Within r²SCAN, the complex formed by the Ga vacancy and B incorporated on the Ga sublattice in wurtzite gallium nitride (charge -2, C1 symmetry, local vibrational mode: the 4th highest of 5 found about its light atoms, in a phonon gap) (remark: its lab check passed, but had no case like this; the defect has a further local mode, which wasn't calculated) is found to have an isotopic shift Δν in the harmonic approximation (¹⁰B relative to ¹¹B at the B atom of the defect) of 4.5 cm-1.
Within HISS, a Ga vacancy near the SiO2 interface on both polar faces of Al0.25Ga0.75N (5.8 Å into the Al0.25Ga0.75N from interface 1, the metal face, (0001), of Al0.25Ga0.75N against SiO2, at a site bonded to 4 N, Fermi level at the VBM of Al0.25Ga0.75N, against α-Ga) (remark: one site in one model; the defect moves or rebonds away from this site; an unsure charge correction; a hybrid's energy for a metal is a doubtful reference; not checked against measurements) is found to have a formation energy of the defect with charge q = +3 of 4.30 eV.
The band of the symmetric Ir-O stretch of OH bonded to two Ir (one mode per cell) at the reacting site before the step OH* → O* + H* (earlier: OH is adsorbed alone) on bare Ir(111) (1.0 nm² cell) was studied in r²SCAN+rVV10, where its bond length averaged over the stretching bonds equals 2.142 angstrom and its Cartesian spring constant between the bonded atoms along the internuclear axis equals 4.9 eV/Å².
An O atom (bonded to 3 In and 1 Zn; 3.75 Å from the defect) at interstitial H (charge +1; as a hydroxyl; nearest metals In at 2.6 Å, In at 2.7 Å, In at 2.7 Å, Zn at 2.9 Å and Ga at 2.9 Å) in non-crystalline In–Ga–Zn oxide with [In]:[Ga]:[Zn] = 5:1:6 was studied in LAK on r²SCAN geometries (remark: such values missed their lab check; a learned potential made the glass; includes a lasting rearrangement of the glass), where its ¹⁷O NMR quadrupolar coupling parameter C_Q equals 2.77 MHz.